DFT results

crystal  space group  system  method  remark  result
α-quartz SiO₂  P3₂21  Mg on the Si site paired with B on the Si site (Mg_Si–B_Si), charge -1, atom: B with 3 O at 1.36 to 1.38 Å, part of the defect  r²SCAN ΔSCF  such values missed their lab check, which had only other elements  B 1s binding energy minus that of boron substituting for silicon in charge state -1 1.08 eV; B 1s initial-state CLS vs. B_Si (q = -1) 1.01 eV; B 1s XPS shift due to final-state effects (referenced to boron substituting for silicon in the -1 charge state) 0.07 eV
amorphous Al₂O₃ bearing OH, reconstructed and then loaded with 7.2 HCl per square nanometre  -  recoil ejection of HCl from the surface, centre-of-mass kick of HCl away from the surface along its normal, HCl not covalently bonded, Cl uppermost, 1.11 nm² cell, 0 K  r²SCAN molecular dynamics  not checked against measurements; a learned potential made the glass  estimated asymptotic outward kinetic energy of HCl for an initial recoil energy of 0.4866 eV 0.18 eV; estimated asymptotic outward kinetic energy of HCl for an initial recoil energy of 0.811 eV 0.50 eV
Ru(cymene)(chd)* → Ru(cyclo[C(CH(CH₂)(CH₃))CHCHC(CH₃)CHCH])(chd)* + H* on Ru(10-15) with 5.9 CO/nm² preadsorbed  -  1.69 nm² cell, chd: 1,3-cyclohexadiene, cymene: p-cymene  r²SCAN+rVV10//rev-vdW-DF2  the same calculation in rev-vdW-DF2 missed its lab check on clean surfaces' barriers; any barrier to entering the layer is left out  apparent activation barrier, referenced to the gas-phase reactant -4.52 eV
gaseous W(C10H18F4P2)(CO)5 (C10H18F4P2 has SMILES CC(C)(C)P1C(F)(F)P(C(C)(C)C)C1(F)F)  -  from the crystal with space group P21/c, 8 formula units per primitive cell  rev-vdW-DF2  -  permanent electric dipole moment (μ) 5.72 D; average W-C bond distance 2.039 Å; average W-P bond distance 2.501 Å
MoO2Br2 adsorbed on Si-terminated Mo3Si(110) precovered with 7.4 CH3 per nm²  -  1.35 nm² cell  rev-vdW-DF2  this method missed its lab check on clean surfaces; the surface itself rearranges; the layer rearranges into a higher form than its reference, and a lower one may exist; the layer has a lower arrangement that the search missed  binding energy to the surface (negative if bound) -0.42 eV
Al₂Cu  I4/mcm  unsupported (100) film with a thickness of 0.8 nm, made, 8-layer slab, Al-terminated on both sides, outermost Al–Al interlayer spacing 1.09 Å before relaxation, ordered N adlayer on the top surface at 3.5 atoms/nm²  PBEsol on rescaled r²SCAN geometries  not checked against measurements; partly reconstructed from the ideal cut  surface binding energy per adsorbed N atom with respect to ½ N₂ (negative if favourable, not ZPE-corrected) -1.12 eV
amorphous phase of In-Ga-Zn-O with 1:3:6 cation stoichiometry  -  O atom (bonded to 4 Zn; 3.50 Å from the defect) at interstitial H (charge +1; as a hydroxyl; nearest metals Zn at 2.3 Å, Zn at 2.4 Å, Ga at 2.5 Å, Zn at 2.6 Å and Ga at 2.7 Å)  DFT (r2SCAN)  such values missed their lab check; a learned potential made the glass  ¹⁷O quadrupole coupling constant (C_Q) -1.36 MHz; electric-field-gradient (EFG) asymmetry η 0.76
single V atom on freestanding 1T-TiS₂ monolayer with two S vacancies at nearest sites on opposite faces  -  at the site of strongest binding  r²SCAN+rVV10  the spin state depends on the k-mesh; a lower state that displaces an atom of the sheet isn't counted  site-projected moment of V (Hirshfeld scheme) 1.68 μ_B; net spin moment 5 μ_B
amorphous Ga2O3  -  Ga atom (bonded to 4 O; 2.44 Å from the defect) at interstitial H (charge +1; as a hydroxyl; nearest metals Ga at 2.4 Å, Ga at 2.5 Å, Ga at 2.8 Å, Ga at 3.0 Å and Ga at 3.1 Å)  DFT (r2SCAN)  such values missed their lab check; a learned potential made the glass; includes a lasting rearrangement of the glass  ⁷¹Ga quadrupolar coupling constant C_Q -13.2 MHz; electric-field-gradient (EFG) asymmetry η 0.61
the gas-phase ion-pair formation e⁻ + Mo(vtms)(CO)5 → Mo(vtms)(CO)4⁻ + CO⁺ + e⁻  -  vtms: vinyltrimethylsilane  PBE0-D3(BJ)//ωB97X-D3(BJ)  not checked against measurements  thermochemical threshold E_th(0 K) 13.68 eV
clean Rh(111) surface  -  band of the Mo-F stretch of F bonded to Mo (one mode per cell) at the reacting site after the step MoF6 → MoF5* + F*, 1.0 nm² supercell  rev-vdW-DF2  the product may have lower forms  average interatomic distance in the bonds that stretch 1.854 Å
reaction Ti(N(CH3)2)2Cl2* → Ti(N(CH3)2)Cl2* + N(CH3)2* on Si-terminated C54-TiSi2(111) precovered with 5.1 I per nm²  -  1.36 nm² surface supercell  harmonic transition-state theory on optB88-vdW//rev-vdW-DF2  the same calculation in rev-vdW-DF2 missed its lab check on clean surfaces' barriers; the surface itself rearranges; only an estimate, as no saddle converged; may be too fast, as any rise to the separated fragments isn't counted  log₁₀ of the forward rate constant k_f (s⁻¹) at 200 °C 1.1; log₁₀ of the forward rate constant k_f (s⁻¹) at 300 °C 2.8; log₁₀ of the forward rate constant k_f (s⁻¹) at 400 °C 4.0
amorphous phase of In-Ga-Zn-O with 1:1:2 cation stoichiometry  -  Zn atom (neighbours O at 1.89, 1.98, 2.04 and 2.07 Å; nearest metal Ga at 2.70 Å; 3.66 Å from the defect) at an O vacancy (charge +2; the missing O was bonded to 2 In and 1 Ga; nearest metals In at 2.3 Å, In at 2.3 Å, Ga at 3.2 Å, Ga at 3.3 Å and Ga at 3.3 Å)  LAK ΔSCF on r²SCAN geometries  not checked against measurements; a learned potential made the glass; includes a lasting rearrangement of the glass; without the cell's charged background, about 0.2 eV higher per unit of positive charge  E_B(Zn 2p) − ⟨E_B(Zn 2p, defect-free film)⟩ -0.14 eV
indium zinc oxide (amorphous, 1 In per 5 Zn)  -  Zn atom (bonded to 4 O; 3.63 Å from the defect) at an O vacancy (charge 0; the missing O was bonded to 1 In and 3 Zn; nearest metals Zn at 1.7 Å, In at 1.8 Å, Zn at 2.1 Å, Zn at 2.2 Å and Zn at 3.2 Å)  HSE06 on r²SCAN geometries  such values missed their lab check; a learned potential made the glass; includes a lasting rearrangement of the glass  ⁶⁷Zn C_Q 21.0 MHz
(001)-oriented polar orthorhombic HfO₂ (space group Pca2_1) between short-circuited titanium-terminated TiN(111) electrodes  -  8 cation planes thick, rock-salt TiN strained to fit the film, abrupt single-domain model, polarization counted from cubic fluorite, with 1/2 O added and 1/2 H added for each outermost cation at its top interface, polarized toward the top interface, at the interface that the polarization points away from  r²SCAN+rVV10  not checked against measurements  d_int (last cation plane of the film to first plane of the electrode) 2.77 Å; buckling of the interfacial electrode plane 0.16 Å; QTAIM charge per unit area on the closer half of the electrode 6.30 e/nm²; mean Bader charge q_Bader of the film's outermost O -1.40 e; signed distance from the film's outermost cation plane to its outermost oxygen atom (outward positive) 1.67 Å
clean Al(111) surface  -  one impact of a neutral 25 eV Ar atom, at normal incidence, aiming point 0.1 Å from the highest Al atom, line of incidence 0.10 Å from surface Al and 1.54 Å from Al at a depth of 2.5 Å, substrate at 0 K, depths relative to the highest substrate atom, positive into the substrate  r²SCAN molecular dynamics  one trajectory, not a mean  ΔE_pot(t = 326.1 fs) 6.00 eV
aqueous complexation of [Ge(OH)₄] by C₆H₆O to produce [Ge(C₆H₅O)(OH)₃(H₂O)]  -  ligand, in any protonation state: phenolate  r²SCAN-D4/SMD//B3LYP-D4 with no outer waters  not checked against measurements, and ωB97M-V/SMD's mean absolute error on binding constants is 9.3 log units  base-10 logarithm of the equilibrium constant at 25 °C -6.4
Zn and Hf co-doped wurtzite GaN (8.33% and 8.33% of cation sites, respectively)  -  (0001) epitaxial film, biaxial strain of 0%, alloy modelled by one Ga₄₀Zn₄Hf₄N₄₈ SQS, spatially uniform P reversal passing through hexagonal BN-like layers  DFT (r2SCAN)  the same calculation in r2SCAN+rVV10 missed its lab check; real films switch at far lower fields  theoretical intrinsic coercivity from the steepest slope of the polarization-reversal path, forward 36.8 MV/cm; intrinsic coercive field from the maximum slope of the switching path, backward 36.4 MV/cm
amorphous La2Hf2O7  -  reaction La-O + H2O → La-OH + H-O of one molecule with one La-O bond, at one 2.42 Å bond picked for a low transition state, with the attacked La bonded to 6 O, and the leaving O to 1 Hf and 2 La at angles of 104° and 131° to the bond  r²SCAN+rVV10  a learned potential made the glass; other bonds change too; the energy may include a settling of the glass  ΔZPE of the pre-reaction complex (vs. free molecule + bare glass) 0.11 eV
V_Si near the nitrided SiO₂/4H-SiC interface on the polar faces  -  3.8 Å into the 4H-SiC from interface 2, the C face, (000-1), of 4H-SiC against nitrided SiO2, at a site bonded to 4 C, Fermi level at the VBM of 4H-SiC, against Si  DFT (r2SCAN)  one site in one model; the defect moves or rebonds away from this site; its rebonding leaves an atom further out short of a bond; not checked against measurements  defect formation energy E_f for q = +2 4.70 eV; defect formation energy E_f for q = +1 5.55 eV
zinc-blende GaP  F-43m  Zr on Ga's site, charge -1, spin 1, about Td symmetry, nucleus: P with 4 Ga at 2.35 to 2.36 Å, 5.98 Å from the atom with the most spin, mean of 12 alike  PBEsol on HSE06 geometries  a mean over unlike nuclei or directions  net unpaired spin inside the atomic Voronoi polyhedron 0.009 electrons
interstitial H near the interface of nitrided SiO2 on Si(110)  -  0.5 Å into amorphous SiO₂ from interface 1, bonded to 1 N at charge +1 and to 1 Si at charge -1, E_F at the Si VBM, H₂ molecule reference  DFT (r2SCAN)  one site in one model; not checked against measurements  defect formation energy E_f for q = +1 -0.07 eV; defect formation energy E_f for q = -1 1.89 eV
0.25 ML O(fcc)/Ir(111)-(2×2)  -  Br atom (bonded to Ti) of intact adsorbed TiBr4, adsorption density 0.98 nm⁻²  RPBE ΔSCF on r²SCAN+rVV10 geometries  its lab check passed, but had no case like this; at best metastable, as a reacted form is lower; a bond of the surface opens  Br 3d5/2 BE (vs. E_F, one-point calibration to experiment) 68.48 eV
low-density amorphous InGaZnO₄ (5.53 g/cm³)  -  O atom (bonded to 2 In and 1 Ga; 2.59 Å from the defect) at interstitial H (charge +1; as a hydroxyl; nearest metals In at 2.5 Å, In at 2.6 Å, Ga at 2.9 Å, In at 3.2 Å and In at 3.5 Å)  DFT (r2SCAN)  such values missed their lab check; a learned potential made the glass  ¹⁷O quadrupole coupling constant (C_Q) 4.56 MHz; electric-field-gradient (EFG) asymmetry η 0.52
formation of Ti(CH₃)Cl₂ and SiH₃Cl from Ti(CH₃)Cl₃ and SiH₃ via gas-phase abstraction  -  -  transition-state theory with Eckart tunneling on PBE0-D3(BJ)//ωB97X-D3(BJ)  not checked against measurements; overstated, as the saddle lies below the reactants  log10 k_HPL at 100 °C (k in cm³/molecule/s) -12.2; log10 k_HPL at 200 °C (k in cm³/molecule/s) -12.6; log10 k_HPL at 300 °C (k in cm³/molecule/s) -12.7; log10 k_HPL at 400 °C (k in cm³/molecule/s) -12.8
unsaturated As bond with As, Ga and In back-bonds, one each, near the interface of Al₂O₃ on As-terminated In₀.₅Ga₀.₅As(001)  -  1.3 Å into the In0.5Ga0.5As from interface 1, the upper As-terminated (001) face of In0.5Ga0.5As against Al2O3, total charge 0, reaction: among the atoms of As-H + HCl, a step that breaks As-H and As-H and forms H-H  r²SCAN + harmonic transition-state theory  one path at one site in one model; a more direct path may be much lower; only H's modes are counted, with one too many at the saddle; no tunnelling; not checked against measurements  forward H/D kinetic isotope effect at 125 °C 1.4; forward H/D kinetic isotope effect at 400 °C 1.2; reverse H/D kinetic isotope effect at 125 °C 1.6; reverse H/D kinetic isotope effect at 400 °C 1.5
3C-SiC (F-43m) with Be on 6.25% of the Si sites (3.0×10²¹ cm⁻³)  -  periodic array of neutral dopants, at the undoped r2SCAN lattice, site symmetry -43m, no spin-orbit coupling  LAK on r²SCAN geometries  the same calculation in HSE06 missed its lab check; another form is close in energy, and other methods may prefer it  calculated shift in band-gap energy when the undoped host is given as many holes, balanced by a uniform negative background charge 0.163 eV; optical mass m_opt with the acceptors replaced by host atoms and jellium at the same hole count 0.781 m_e; unscreened plasmon energy of the undoped host at matched hole density in a homogeneous neutralizing background 3.27 eV
gallium zinc oxide (amorphous, 1 Ga per 1 Zn)  -  Ga atom (bonded to 4 O; 3.66 Å from the defect) at an O vacancy holding one H (charge -1; as H on metal; the missing O was bonded to 2 Ga and 1 Zn; nearest metals Ga at 1.2 Å, Ga at 1.8 Å, Zn at 2.1 Å, Ga at 3.4 Å and Ga at 3.7 Å)  DFT (r2SCAN)  not checked against measurements; a learned potential made the glass; metals trap two of the electrons; without the cell's charged background, about 0.2 eV higher per unit of positive charge; with the core hole its sign may differ  initial-state contribution to the Ga 1s binding energy shift from the average over Ga atoms in the defect-free film -0.04 eV; change in the atom's initial-state Ga 1s binding energy on introducing the defect 0.09 eV
indium zinc oxide (amorphous, 1 In per 3 Zn)  -  In atom (with a share of the trapped electrons; neighbours O at 2.11, 2.31, 2.34 and 2.34 Å; nearest metal Zn at 2.61 Å; 2.2 Å from the defect) at an O vacancy holding one H (charge -1; as H on metal; the missing O was bonded to 1 In and 3 Zn; nearest metals Zn at 1.9 Å, Zn at 2.1 Å, Zn at 2.1 Å, In at 2.2 Å and Zn at 3.1 Å)  LAK ΔSCF on r²SCAN geometries  not checked against measurements; a learned potential made the glass; it may ionize in a larger cell; metals trap two of the electrons, and in HSE06 such forms are almost never as stable as charge +1; without the cell's charged background, about 0.2 eV higher per unit of positive charge  E_B(In 3d) − ⟨E_B(In 3d, defect-free film)⟩ -0.28 eV
the gas-phase dissociation SbCl2(NEtMe) → SbCl2 + NEtMe  -  -  B2GP-PLYP-D3(BJ)//ωB97X-D3(BJ)  not checked against measurements  dissociation energy at 0 K 2.43 eV
anion-substituted t-phase HfO₂ (P42/nmc) with 1.56% N and 1.56% H on anion sites  -  no external stress, supercell composition Hf₃₂O₆₂NH  DFT (PBEsol)  not checked against measurements  shortest lattice parameter of the pseudocubic cell 5.046 Å; intermediate axis length of the pseudocubic unit cell 5.046 Å; largest pseudocubic lattice parameter 5.158 Å
SiF₂N(CH₃)₂* dissociation to SiFN(CH₃)₂* + F* on the CoSi₂(110) surface exposing both Co and Si  -  -  rev-vdW-DF2  this method missed its lab check  activation barrier relative to the adsorbed reactant 0.66 eV